First-principles data

Compound, Symmetry, Theory, Remark, Mean electron effective mass [electron masses]
Nb3VO10, Pm, r2SCAN+D3(BJ)-ATM, doubtful, 1.24
Cd2Zn3S2Se3, R3m, r2SCAN+D4, -, 0.14
Cs2PbSe2O8, R-3m, WC, -, 0.62
Na6In2As3P, Cm, r2SCAN, -, 0.12
LiYI4, C2/m, GAM, doubtful, 1.17
Rb2K3LiO2Te, Pmm2, SCAN+rVV10, -, 0.43
Na2AcLuS4, P2/m, r2SCAN, doubtful, 0.55
Li2Ag2TiS4, I-42m, PBEsol, doubtful, 0.67
Ca2LaNbO6, R3, LDA, doubtful, 2.75
LuHfSbO6, P312, AM05, -, 0.43
InAl2SeS2, C2/m, LDA, doubtful, 0.35
Sr4AlGa3O10, Fmm2, r2SCAN, -, 0.29
CdZn4Se4Te, Imm2, mBEEF, -, 0.12
CdHgZn4S6, P3m1, r2SCAN, -, 0.18
SrGa2Se4, I422, PBEsol, -, 0.31
ScInN2, I41/amd, PBEsol, -, 0.21
Zn3BiClI2, Pm, r2SCAN, -, 0.12
CsRb2LuI6, R3, PBEsol, doubtful, 2.13
CsTlIn2I4, P2/m, PBEsol, doubtful, 0.31
Zn4SSe2Te, Pmm2, r2SCAN+D3(BJ)-ATM, -, 0.14
Rb2ThBr2I4, C2/m, r2SCAN, doubtful, 5.36
ZnAsInS4, Imma, PBEsol, -, 0.26
MgCd2ZnTe4, Amm2, PBEsol, -, 0.09
RbAgSnCl6, P312, LDA, -, 0.82